[LC-ωPBE-D3(BJ)/SMD//B3LYP-D4] oxidation of the Si–H bond of Si(OH)3-H in aqueous H2O2/HCl solution, 3 further explicit waters, etchant at 1 mol/L, its parts already together, an alternative to the lowest path found, multistep oxidation (remark: this method missed its lab check): Gibbs energy barrier at 25 °C (largest rise from the reactants or any minimum reached first) = 126.1 kJ/mol
[r²SCAN+rVV10] isolated yttrium adatom on Ru(0001) at full hydrogen coverage of the fcc hollows (remark: this method missed its lab check on metal adatoms; the adatom is metastable, as it's lower once it enters or rearranges the surface): adsorption energy from the free atom (negative if bound) = -4.985 eV
[r2SCAN] Zr substituting for Ni at the Σ5 (210)[001] symmetric tilt grain boundary in CsCl-type NiAl, one Zr atom per 0.37 nm² of boundary, pulled along its normal at 0 K with the lateral lattice held, 88-site bicrystal 5.7 Å across at its narrowest with boundaries 14 Å apart (remark: not checked against measurements): last normal stress before it first gives way = 9.1 GPa
[HSE06 (relaxed in HSE06)] H-occupied O vacancy in amorphous In-Al oxide with In:Al = 2:1, mean over sites, Fermi level at the conduction band minimum, against ½O2 and ½H2 (remark: a learned potential made the glass; not checked against measurements): formation energy (charge +1) = 3.17 eV
[HSE06-D3(BJ)//r²SCAN+rVV10] bare (101) surface of anatase TiO2, etch step SF4(g) → F (on 1 Ti) + SF3 (on 1 O) (SF4 breaking its S-F bond), 1.16 nm² cell (remark: not checked against measurements; the adsorbed state has already changed a bond): adsorption energy before reaction (negative if bound) = -0.96 eV
[r2SCAN] C_Hf near the a-HfO2/a-SiO2 interface, 0.1 Å into the amorphous SiO2 from interface 2, at a site bonded to 7 O (remark: one site in one model; a metastable level in HSE06; includes a wider rearrangement of the stack; involves a charge at which the stack's own anions bond to each other; not converged with the cell's size; its depth differs with its charge; the same calculation in HSE06 missed its lab check): transition level above valence band of amorphous HfO2 (+2/+1) = 0.40 eV
[spin-polarized r²SCAN+rVV10 on geometries relaxed without spin] ferroelectric o-phase (Pca21) Hf0.5Zr0.5O2 (001) layer between two grounded Mo-terminated MoN (0001) contacts, 8 cation planes thick, ordered alloy, NiAs-type MoN strained to fit the film, abrupt single-domain model, polarization counted from cubic fluorite (remark: the same calculation in r2SCAN+rVV10 missed its lab check; the electrode is strained by up to 8.1%; includes any change in the interface's bonding): change in the electron barrier on polarization switching (pointing away from the electrode minus toward it) = -0.88 eV
[RPBE//rev-vdW-DF2] Si3H8* → SiH3SiHSiH3* + H* step on Ni-terminated δ-Ni2Si(100), indexed with b < a < c, at an Si precoverage of 13.4 nm⁻², 1.05 nm² cell (remark: the surface itself rearranges): reverse activation barrier from the separately adsorbed products = 2.01 eV
[LDA] rutile TiO2 with 3 V for Ti and 1 Li for Ti in 16 formula units, lowest arrangement found, stress-free, space group Cm, the ideal rutile cell's axes a ≤ b (remark: the same calculation in r2SCAN+rVV10 missed its lab check; functionals disagree on whether it's polar; the cell is polar, so this may be a frozen ferroelectric's response; undoped rutile TiO2 comes out much too soft): soft-mode frequency along a = 44 cm-1, soft-mode frequency along b = 44 cm-1, soft-mode frequency along c = 98 cm-1, soft-mode share of the ionic permittivity along a = 0.50, soft-mode share of the ionic permittivity along b = 0.50, soft-mode share of the ionic permittivity along c = 0.19
[PBEsol on r²SCAN+rVV10 geometries] La-for-Al substitution at the (10-10) 180° domain wall of wurtzite-structure AlN, the zigzag inversion boundary IDB*, charge 0, one defect per 185 Å² of wall (remark: not checked against measurements): size of its energy difference between the two domains = 0.000 eV
[transition-state theory on rev-vdW-DF2//r²SCAN+rVV10] O-terminated TiN(111) (O in all next-layer N positions) with H on one O in three, reaction O-H* + InMe3 → O-InMe2* + CH4 (first ligand exchange), 0.93 nm² cell (remark: r2SCAN+rVV10 missed its lab check on barriers): log10 of the rate constant of crossing the barrier in s⁻¹ (from the adsorbed state, 100 °C) = 11.0, log10 of the rate constant of crossing the barrier in s⁻¹ (from the adsorbed state, 200 °C) = 11.5, log10 of the rate constant of crossing the barrier in s⁻¹ (from the adsorbed state, 300 °C) = 11.8, log10 of the rate constant of crossing the barrier in s⁻¹ (from the adsorbed state, 400 °C) = 12.0
[DD-PBE0 on HSE06 geometries] monoclinic ZrO2 [P21/c], Sr on Zr's site, charge -1, spin 1/2, about C1 symmetry, nucleus: Zr with 7 O at 2.03 to 2.44 Å, 2.04 Å from the atom with the most spin (remark: this charge is never the stable one; the isotropic part is numerically unsure by about 3 MHz; the isotropic part lacks core polarization): isotropic ⁹¹Zr hyperfine coupling a = 13.8 MHz
[r2SCAN] initially bare Mo(100), then modified (added S: 1.3 per nm²), recoil ejection of S from the surface, kick along the outward normal to the S atom, which has 5 S-Mo bonds to the surface and is outermost, 0.79 nm² cell at 0 K (remark: this method missed its lab check on differences between elements' cohesive energies; r2SCAN probably overstates the slab's magnetism): frozen-atom removal energy (to take neutral S far away with every atom frozen) = 6.94 eV
[ωB97X-D3(BJ)] transition state of the gas-phase ligand exchange Sb(N(CH3)2)3 + Si2H6 → SbH(N(CH3)2)2 + CH3N(CH3)SiH2SiH3, singlet path: Sb-N distance (breaking bond) = 2.16 Å, Sb-N Mayer bond order (breaking bond) = 0.59, Si-H distance (breaking bond) = 1.61 Å, Si-H Mayer bond order (breaking bond) = 0.62, Sb-H distance (forming bond) = 2.23 Å, Sb-H Mayer bond order (forming bond) = 0.24
[r2SCAN] hexagonal La2O3 [P-3m1], Si on La's site next to interstitial H, charge 0, Cs symmetry, atom: the defect's Si, with 4 O as neighbours: single-atom (Einstein) wavenumber (stiffest axis, with all other atoms held) = 656 cm-1, single-atom (Einstein) wavenumber (middle axis, with all other atoms held) = 653 cm-1, single-atom (Einstein) wavenumber (softest axis, with all other atoms held) = 571 cm-1
[binary-encounter-Bethe (BEB) theory on G0W0 levels//ωB97X-D3(BJ)] gaseous LuCl3, name: lutetium trichloride (remark: not checked against measurements): peak total electron-impact ionization cross section = 14.1 Å², electron energy at the peak of the ionization cross section = 73 eV
[r2SCAN] amorphous In-Ga oxide (In:Ga = 1:1), O atom (bonded to 3 In at 2.04 to 2.15 Å), defect-free, quenched sample 6 (remark: such values missed their lab check; a learned potential made the glass): quadrupole coupling C_Q of ¹⁷O = 3.19 MHz, field-gradient asymmetry η = 0.70
[r²SCAN on r²SCAN+rVV10 geometries] amorphous CaMgSi2O6, reaction Ca-O + HF → Ca-F + H-O of one molecule with one Ca-O bond, at one 2.29 Å bond picked for a low transition state, with the attacked Ca bonded to 7 O, and the leaving O to 1 Si, 1 Mg and 1 Ca at angles of 93° and 143° to the bond (remark: the same calculation in r2SCAN+rVV10 missed its lab check on reaction energies; a learned potential made the glass; other bonds change too; the search is unsure in glasses with a metal; the molecule falls apart with no barrier; includes a lasting rearrangement of the glass): reaction energy (from the free gas and the empty glass, negative if favourable) = -1.53 eV
[LAK on r²SCAN geometries] amorphous InGaZnO4, O atom (bonded to 1 In, 2 Ga and 1 Zn; 3.13 Å from the defect) at an O vacancy holding one H (charge -1; as H on metal; the missing O was bonded to 2 Ga and 1 Zn; nearest metals Ga at 1.5 Å, Ga at 1.5 Å, Zn at 2.0 Å, Zn at 3.8 Å and In at 3.8 Å) (remark: such values missed their lab check; a learned potential made the glass; metals trap two of the electrons, and in HSE06 such forms are almost never as stable as charge +1): quadrupole coupling C_Q of ¹⁷O = 2.09 MHz
[rev-vdW-DF2] SiFN(CH3)2* on Si-terminated Mo5Si3(110): shortest bond from adsorbate Si to surface Mo = 2.47 Å, longest C-N bond length within the adsorbate = 1.46 Å, N-Si bond length within the adsorbate = 1.72 Å, Si-F bond length within the adsorbate = 1.63 Å
[PBE0-D3(BJ)//ωB97X-D3(BJ)] reactant complex of the gas-phase silylation Cu(P(CH3)3)(acac) + Si2H6 → Cu(P(CH3)3)(SiH3) + SiH3OC(CH3)(CHC(CH3)(O)), singlet; acac: acetylacetonate (remark: not checked against measurements): enthalpy at 298 K relative to the separated reactants = -28.3 kJ/mol
[r2SCAN] HfZrO4 [Pc], La on Zr's site next to Si on Hf's site, polar orthorhombic phase, Hf and Zr in alternate (001) planes, charge -1: Bader charge of O (one atom 3.2 Å from the defect's centre) = -1.29 e, Bader charge of O (one atom 3.3 Å from the defect's centre, the 3rd highest in value of 3 sorts there) = -1.52 e, Bader charge of O (one atom 3.3 Å from the defect's centre, the 2nd highest in value of 3 sorts there) = -1.36 e, Bader charge of O (one atom 3.3 Å from the defect's centre, the highest in value of 3 sorts there) = -1.29 e, Bader charge of O (one atom 3.4 Å from the defect's centre) = -1.31 e, Bader charge of O (one atom 3.9 Å from the defect's centre) = -1.33 e
[r2SCAN] beta-Si3N4 [P63/m], P on Si's site next to Ti on Si's site, charge +1: Bader charge of Si (one atom 4.5 Å from the defect's centre) = 3.09 e
[r²SCAN+rVV10] tetragonal (P42/nmc) Hf0.5Zr0.5O2 co-doped with Gd on 6.25% and Ge on 3.12% of the cation sites, with compensating vacancies on 1.56% of the O sites, stress-free, one quasi-random Zr15Hf14Gd2GeO63 cell (remark: not checked against measurements): mean optical permittivity = 4.86
[RPBE ΔSCF on r²SCAN+rVV10 geometries] bare Al(111), C atom (bonded to 3 H and C; one of 2 alike) of intact adsorbed AlMe2(OiPr), coverage 0.91 per nm² (remark: not checked against measurements; the hole is probably overscreened in this small cell): core-level C 1s binding-energy shift (relative to C bonded to 3 H and C in gaseous AlMe2(OiPr), after adding the adsorbate-free surface's work function) = -0.95 eV
[PBEsol] amorphous HfO2 with 6.7 OH per nm², band of the O-H stretch of OH bonded to Hf and Mo (one mode per cell) at the reacting site after the step O-H* + MoO2Cl2 → O-MoO2Cl* + HCl, 1.2 nm² cell (remark: not checked against measurements; one small patch, and a learned potential made the glass; the product may have lower forms; rough, from few k-points): infrared intensity (per cell, summed over both in-plane directions) = 170 km/mol
[PBE0-D3(BJ)//ωB97X-D3(BJ)] gas-phase dissociative ionization e⁻ + BMe3(thf) → BMe2(thf) + CH3⁺ + 2 e⁻, thf: tetrahydrofuran (remark: not checked against measurements): thermochemical threshold energy at 0 K = 14.06 eV
[RPBE on rescaled r²SCAN geometries] tetragonal ruthenia (RuO2) [P42/mnm], carbon in an interstitial position, under 1 bar each of CH4 and H2, if no compound forms (remark: not checked against measurements; run without spin, though r2SCAN would give the crystal moments): log10 of the solubility in C atoms per host atom (100 °C) = -46.2, log10 of the solubility in C atoms per host atom (400 °C) = -23.4, log10 of the solubility in C atoms per host atom (800 °C) = -12.6
[transition-state theory on r²SCAN+rVV10] Pt/Ag(111) (single adatom, B step, triangular microfacet) (remark: this method missed its lab check on barriers; the adatom is metastable, as it's lower once it enters or rearranges the surface; the prefactor is assumed, and may be tenfold off; only a scale, as the barrier is under 3 kT): rate per path of descending the step by exchange (25 °C) = 1.2e+12 s⁻¹, rate per path of descending the step by exchange (100 °C) = 1.2e+12 s⁻¹, rate per path of descending the step by exchange (250 °C) = 1.2e+12 s⁻¹, rate per path of descending the step by exchange (400 °C) = 1.2e+12 s⁻¹
[r²SCAN+rVV10] Co(0001) with 1.2 F/nm² on the terrace, etch step *Co + *F → CoF(g) (the Co is an adatom, and takes F from the terrace), 0.84 nm² cell: zero-point correction to the activation barrier (from an intermediate) = -0.03 eV
[r2SCAN] antipolar orthorhombic (Pbca) ZrO2 with C on 1.56% of the anion sites and compensating vacancies on 1.56% of the O sites, stress-free, Zr32CO62 cell (remark: not checked against measurements): calculated band gap (counting any defect levels) = 2.60 eV
[transition-state theory on ωB97M-V//r²SCAN+rVV10] alpha-cristobalite SiO2 (101) surface, single silanol coverage 4.9 /nm², reaction O-GaEt2* + O3 → O-GaEt(OOOEt)* (oxidant's insertion; following O-H* + GaEt3 → O-GaEt2* + C2H6; the grafted Ga is bonded to one O and one OH of the surface), 1.63 nm² cell (remark: not checked against measurements; a barrierless path may exist; a higher saddle may lie on the way; one determinant describes ozone poorly; the saddle covers only a later part of the step): log10 of the rate constant of crossing the barrier in s⁻¹ (from the start of the path, 100 °C) = 11.3, log10 of the rate constant of crossing the barrier in s⁻¹ (from the start of the path, 200 °C) = 11.5, log10 of the rate constant of crossing the barrier in s⁻¹ (from the start of the path, 300 °C) = 11.6, log10 of the rate constant of crossing the barrier in s⁻¹ (from the start of the path, 400 °C) = 11.6